| Compound | Symmetry | Case | Method | Remark | Result |
|---|---|---|---|---|---|
| GdBiTe | P4/nmm | - | Boltzmann equation in r²SCAN | without scattering by electrons or spins; metallic, and in good metals electrons carry most of the heat; the lattice part leaves out scattering by electrons, so may be too high | max-to-min anisotropy ratio of the phonon thermal conductivity at 300 K from r²SCAN BTE calculations 3.52; lattice contribution to the thermal conductivity along the least conducting axis at 300 K, calculated by solving the BTE with the r²SCAN functional 1.56 W m-1 K-1; average lattice thermal conductivity at 300 K from the Boltzmann transport equation with r2SCAN 4.17 W m-1 K-1; direction-averaged κL (r2SCAN, 300 K, 50 nm grains) 3 W m-1 K-1 |
| Zn2SiTe4 | I-4 | temperature: 300 | DFT-r2SCAN | - | largest principal value of the r2SCAN BTE lattice thermal conductivity tensor at 300 K 5.89 W m-1 K-1; average lattice thermal conductivity κL at 300 K without isotope scattering (Boltzmann transport equation, r2SCAN) 5.51 W m-1 K-1; four-phonon contribution to the total scattering rate of heat-carrying phonons at 300 K (BTE, r2SCAN) 7.0 %; Λ at κ_cum/κL = 0.5 (r2SCAN phonon BTE, 300 K) 81.0 nm; lattice contribution to the thermal conductivity along a at 300 K (Boltzmann transport, r2SCAN functional) 5.89 W m-1 K-1; phonon thermal conductivity along b at 300 K from r²SCAN Boltzmann transport calculations 5.89 W m-1 K-1 |